Relaxed structures from a DFT study of Ta on Sn's site next to Zn on Sn's site in SnO2 (P42/mnm)

They can include metastable forms, forms that only their symmetry keeps from distorting, and reference structures, such as a clean host or a free molecule. Many lattices were held, and may come from another functional. Learned potentials proposed many of the starting structures, and made any amorphous part.

A supercell with the defect (80 O, 38 Sn, 1 Ta and 1 Zn atoms, charge +1, net moment 2 μB), relaxed in HSE06:
120
Lattice="9.5191 -4.7596 -6.4013 -4.7596 -9.5191 6.4013 -9.5191 4.7596 -6.4013" pbc="T T T"
O 0.964 -0.937 -11.345
O 1.454 -3.273 -9.61
O -1.516 -1.475 -9.603
Zn 0.068 -0.361 -9.603
O -3.284 1.453 -9.596
O -3.857 -5.696 -7.993
O -0.911 -3.834 -7.998
O 3.837 -3.843 -8.011
Sn -2.384 -2.397 -8.015
Sn 2.393 -2.372 -7.995
O -3.838 -0.933 -7.995
O -5.666 0.928 -8.007
O 0.977 -0.924 -7.944
O -3.312 -8.076 -6.394
O -1.446 -6.195 -6.431
O 3.3 -6.217 -6.402
Sn -4.772 -4.754 -6.405
Sn 4.755 -4.755 -6.402
Sn 0.027 -4.739 -6.405
O -3.294 -3.315 -6.397
O 1.484 -3.305 -6.382
O 6.179 -3.271 -6.406
O -6.221 -1.461 -6.402
O -1.455 -1.44 -6.417
Sn 0.085 -0.077 -6.36
Sn -4.76 -0.008 -6.407
O -8.022 1.435 -6.407
O -3.293 1.454 -6.418
Ta -4.766 -9.507 -6.297
O -5.705 -8.561 -4.998
Sn -2.332 -7.081 -4.851
O -0.966 -8.597 -4.779
O 3.824 -8.607 -4.81
Sn -7.153 -7.126 -4.806
Sn 2.381 -7.137 -4.801
Sn 7.129 -7.147 -4.786
O -3.853 -5.722 -4.788
O 0.907 -5.688 -4.796
O 5.681 -5.684 -4.813
O -5.68 -3.841 -4.799
O -0.921 -3.837 -4.801
O 3.85 -3.846 -4.786
Sn -7.141 -2.376 -4.8
Sn -2.373 -2.374 -4.806
Sn 2.414 -2.392 -4.784
O -8.587 -0.913 -4.793
O -3.826 -0.925 -4.806
O -5.659 0.911 -4.797
Sn -7.102 2.36 -4.807
O 0.957 -0.941 -4.745
O -1.455 -10.966 -3.211
Sn 0.02 -9.533 -3.204
Sn 4.741 -9.524 -3.201
O -3.374 -8.094 -3.208
O 1.448 -8.06 -3.204
O 6.196 -8.095 -3.202
O -6.197 -6.24 -3.192
O -1.475 -6.22 -3.202
O 3.299 -6.219 -3.2
Sn 4.772 -4.774 -3.196
Sn -9.547 -4.72 -3.207
Sn -4.764 -4.745 -3.2
Sn 0.013 -4.744 -3.198
O -8.068 -3.29 -3.199
O -3.293 -3.308 -3.201
O 1.468 -3.297 -3.186
O -6.2 -1.471 -3.2
O -1.45 -1.458 -3.191
O -10.982 -1.446 -3.204
Sn -9.515 0.015 -3.202
Sn -4.745 -0.012 -3.197
Sn 0.001 -0.003 -3.168
O -3.281 1.443 -3.2
Sn 2.382 -11.905 -1.593
O 0.922 -10.436 -1.603
O -5.7 -8.583 -1.572
O -0.954 -8.603 -1.619
O 3.828 -8.597 -1.602
Sn -7.219 -7.063 -1.607
Sn -2.321 -7.091 -1.55
Sn 2.375 -7.14 -1.602
O -3.843 -5.719 -1.619
O 0.901 -5.696 -1.602
O -8.62 -5.627 -1.606
O -10.464 -3.82 -1.59
O -5.684 -3.847 -1.596
O -0.919 -3.838 -1.595
Sn -11.908 -2.366 -1.613
Sn -7.142 -2.372 -1.6
Sn -2.373 -2.381 -1.596
Sn 2.389 -2.366 -1.593
O -8.587 -0.908 -1.606
O -3.82 -0.921 -1.59
O 0.913 -0.897 -1.537
O -1.429 -10.986 0.017
O 3.27 -10.938 -0.004
Sn 0.004 -9.523 0.001
O 1.444 -8.056 0
O -3.32 -8.037 -0.015
O -10.938 -6.23 -0.001
O -6.212 -6.23 -0.019
O -1.446 -6.194 0.033
Sn -4.761 -4.761 0
Sn -9.534 -4.739 0.01
Sn 0.025 -4.745 0.008
O -8.08 -3.288 0.003
O -3.29 -3.308 -0.003
O -1.417 -1.435 0.006
O 0.92 -10.421 1.62
O -5.653 -8.621 1.599
O -0.944 -8.586 1.586
Sn -7.121 -7.162 1.593
Sn -2.396 -7.13 1.612
O -8.586 -5.678 1.589
O -3.854 -5.689 1.595
O -0.91 -3.822 1.594
O -1.451 -10.963 3.215
O -3.311 -8.061 3.209
O -6.213 -6.238 3.2
O -5.657 -8.613 4.868
